| Formula | Symmetry | Case | Functional | Remark | Result |
|---|---|---|---|---|---|
| InGaZnO4 | P2/m | Sn on Ga's site next to Zn on Ga's site, with its cations ordered, in its lowest form at each charge | DD-r2SCAN | the supercell may bias an open shell's anisotropy; not checked against measurements | sensitivity of the defect formation energy to biaxial tensile strain in the (001) plane, charge state +1, electron chemical potential at the VBM -44 meV/%; formation energy strain slope, uniaxial tension ∥ [100], q = +1, E_F − E_VBM = 0 -6 meV/% |
| alpha-quartz SiO2 | P3221 | boron-fluorine pair (B_Si–F_i), most stable configuration of each charge state | r2SCAN | the supercell may bias an open shell's anisotropy; not checked against measurements | sensitivity of the defect formation energy to biaxial tensile strain in the (001) plane, charge state -1, electron chemical potential at the VBM -20 meV/%; strain derivative of the defect formation energy for uniaxial stress along [100] (tensile strain positive), charge state -1, E_F at the VBM, minimum over defect orientations -32 meV/%; maximum strain derivative of the defect formation energy over orientations, uniaxial tension along [100], charge state -1, Fermi level at the VBM 12 meV/% |
| beta-Si3N4 | P63/m | Nb on Si's site, in its lowest form at each charge | DD-r2SCAN | the supercell may bias an open shell's anisotropy; not checked against measurements | sensitivity of the defect formation energy to biaxial tensile strain in the (001) plane, charge state -1, electron chemical potential at the VBM -250 meV/%; strain derivative of the defect formation energy for uniaxial stress along [100] (tensile strain positive), charge state -1, E_F at the VBM, minimum over defect orientations -172 meV/%; maximum strain derivative of the defect formation energy over orientations, uniaxial tension along [100], charge state -1, Fermi level at the VBM -18 meV/% |
| alpha-Al2O3 | - | zirconium incorporated on the aluminum sublattice (Zr_Al), most stable configuration of each charge state | DD-r2SCAN | the supercell may bias an open shell's anisotropy; not checked against measurements | sensitivity of the defect formation energy to biaxial tensile strain in the (001) plane, charge state -1, electron chemical potential at the VBM -537 meV/%; formation energy strain slope, uniaxial tension ∥ [100], q = -1, E_F − E_VBM = 0 -189 meV/% |
| beta-Ga2O3 | C2/m | Li on Ga's site next to Li on Ga's site, in its lowest form at each charge | DD-r2SCAN | the pair may not be bound; the supercell may bias an open shell's anisotropy; not checked against measurements | sensitivity of the defect formation energy to biaxial tensile strain in the (001) plane, charge state -3, electron chemical potential at the VBM -122 meV/%; formation energy strain slope, uniaxial tension ∥ [100], q = -3, E_F − E_VBM = 0 -31 meV/% |
| cassiterite (SnO2) | - | nitrogen-nitrogen pair (N_O–N_O), most stable configuration of each charge state | HSE06 | the supercell may bias an open shell's anisotropy; not checked against measurements | sensitivity of the defect formation energy to biaxial tensile strain in the (001) plane, charge state -1, electron chemical potential at the VBM -89 meV/%; strain derivative of the defect formation energy for uniaxial stress along [100] (tensile strain positive), charge state -1, E_F at the VBM, minimum over defect orientations -30 meV/%; maximum strain derivative of the defect formation energy over orientations, uniaxial tension along [100], charge state -1, Fermi level at the VBM -7 meV/% |
| bixbyite Y2O3 | - | chlorine incorporated on the oxygen sublattice (Cl_O), most stable configuration of each charge state | HSE06 | the supercell may bias an open shell's anisotropy; not checked against measurements | lowest (most negative or least positive) strain derivative of the formation energy among defect orientations, (001) biaxial tension, q = 0 -164 meV/%; biaxial strain coefficient of the defect formation energy ((001) plane, tensile positive), highest value over all orientations, charge state 0 -95 meV/%; lowest slope of formation energy vs. tensile strain among defect orientations, uniaxial stress along [110], charge 0 -120 meV/%; highest slope of formation energy vs. tensile strain among defect orientations, uniaxial stress along [110], charge 0 -12 meV/% |
| HfSiO4 | I41/amd | copper incorporated on the hafnium sublattice (Cu_Hf), most stable configuration of each charge state | HSE06 | the supercell may bias an open shell's anisotropy; not checked against measurements | sensitivity of the defect formation energy to biaxial tensile strain in the (001) plane, charge state -1, electron chemical potential at the VBM 121 meV/%; strain derivative of the defect formation energy for uniaxial stress along [100] (tensile strain positive), charge state -1, E_F at the VBM, minimum over defect orientations 45 meV/%; maximum strain derivative of the defect formation energy over orientations, uniaxial tension along [100], charge state -1, Fermi level at the VBM 70 meV/% |